Simulation summary

[r2SCAN] BaSn5 in P6/mmm (remark: doubtful): DOS within ~0.4 eV of EF = 0.402 states/eV per atom
[LAK] In2GaAlO6 in Cm (remark: doubtful: it includes the strain energy of another functional's geometry): heat of formation = -2.26 eV/atom
[PBE+D3(BJ)] In3GaTeSe3 in P3m1, As at the Te position (AsTe), 1 out of 4: unit-cell parameter a = 4.037 angstrom, c-axis length = 16.48 angstrom, mean dopant–neighbour distance over the 3 closest atoms = 2.454 angstrom, relative change in volume per atom = -1.754 %
[r2SCAN] wurtzite AlAs in P63mc: unit-cell parameter a = 4.006 angstrom, c-axis length = 6.583 angstrom
[rVV10] GeSb2Se2Te2 in Cm, sheet, 1 layer (remark: doubtful): E_vac − E_CBM = 5.67 eV
[HSE06@PBE] InN, (11-20) thin film, approximately 7 Å thick: E_vac − E_CBM = 4.92 eV
[PBEsol] TiSiO4 in P2 (remark: doubtful): hole effective mass (harmonic mean over directions) = 2.250 m0
[PW91] PdNiGe in P4/nmm: DOS within ~0.2 eV of EF = 0.165 states/eV per atom
[PBEsol+D3(BJ)] InGaZnO4 in R3m, neutral Li interstitial, 28-atom cell, from the pure elements (remark: doubtful: it includes the strain energy of another functional's geometry): defect formation enthalpy ΔHf = -0.30 eV
[LDA] TiSnO4(010) in Cmmm, film 13.3 angstroms in thickness: surface formation energy = 0.95 J/m2
[LDA] CoNi3Si8 in C2/m, neutral Si vacancy (VSi) (site 2 of 4), 36-atom supercell, referenced to the pure elements (remark: doubtful: it includes the strain energy of another functional's geometry): defect formation enthalpy ΔHf = 1.65 eV
[PET-OMAD-S (machine-learned potential)] SnGe2SeTe2 in P3m1: heat of formation = -0.21 eV/atom